DFT results

| compound | symmetry | case | method | remark | result |
|---|---|---|---|---|---|
| B2 FeRh | Pm-3m | Mn substituting for Fe, 6.25% Mn | GGA-PBE | doubtful | density of states within about 0.4 eV of the Fermi level 0.848 states/eV per atom; spin polarisation near the Fermi level -61.63 % |
| IrNiAs | P4/nmm, #129 | Ir$_{Ni}^{0}$, 24-atom host supercell | GGA-PBEsol | doubtful | density of states within about 0.4 eV of the Fermi level 0.332 states/eV per atom |